We ran r2SCAN on TiCoNi2 in Amm2 and found that its formation energy is -0.34 eV per atom. We ran r2SCAN+rVV10 on triclinic C₅H₁₀N₃O₄P in P1̄ and found that its formation energy is -0.66 eV per atom. When cubic Fr₂ReCl₆ in Fm3̄m is calculated with r2SCAN+rVV10, the formation energy is -1.69 eV per atom. When rhombohedral Li₃CaCoN₃ in R3̄ is calculated with r2SCAN, the formation energy is -0.51 eV per atom. When Am3Si2B6O16 in P-1 is calculated with r2SCAN, the formation energy is -2.83 eV per atom. When AuSb5 in C2/m is calculated with r2SCAN+rVV10, the formation energy is 0.02 eV per atom. When hexagonal LaPdCu in P6̄m2 is calculated with r2SCAN, the formation energy is -0.56 eV per atom. When triclinic ZnCN₃H₆I₃ in P1 is calculated with r2SCAN+rVV10, the formation energy is -0.44 eV per atom. When orthorhombic La₃MoC₃ in Cmcm is calculated with r2SCAN, the formation energy is -0.25 eV per atom. We ran r2SCAN on orthorhombic HfNbO₄ in Cmmm and found that its formation energy is -3.20 eV per atom. We ran r2SCAN on hexagonal Ca₃CuAl₃Si₂ in P6̄2m and found that its formation energy is -0.45 eV per atom. When orthorhombic In₂SnSiP₄ in Fmm2 is calculated with r2SCAN, the formation energy is -0.15 eV per atom. When MgNiPt2 in P4/mmm is calculated with r2SCAN, the formation energy is -0.52 eV per atom. We ran r2SCAN on orthorhombic PbZn₂(BO₃)₂ in Pccn and found that its formation energy is -2.04 eV per atom. When cubic CaLaCuAg in F4̄3m is calculated with r2SCAN, the formation energy is -0.18 eV per atom. When monoclinic Rb₃K₃FeBr₈ in C2/m is calculated with r2SCAN+U+rVV10, the formation energy is -1.73 eV per atom.